DFT results

Compound	Space group	System	Theory	Remark	net magnetic moment μ [Bohr magnetons per atom]
(010) CoNiAl<sub>3</sub> surface	Imm2, orthorhombic	film 5.5 angstroms in thickness	PBEsol	-	0.1
(010) Na<sub>2</sub>CuF<sub>4</sub> surface	P2<sub>1</sub>/c, monoclinic	film 4.6 angstroms in thickness	LDA	-	0.1
(001) FrVTe<sub>2</sub> surface	C2/c, monoclinic	film 11.3 angstroms in thickness	HSE06	-	0.5
Mn<sub>2</sub>FeAl	Fm-3m, cubic	-	PBEsol	not the ground state	1.7
EuPd3	Pm-3m	(111) surface, 7.1 Å film	HSEsol	-	1.7
ScZrCo<sub>2</sub>	Fm-3m, cubic	-	r²SCAN	doubtful	0.3
Gd2Au2Sn	P4/mbm	-	HSE03	-	2.9
PdNi	-	film, in (001) orientation,, thickness ≈ 9 Å, indexed as {311} in the underlying cubic cell	r²SCAN	-	0.6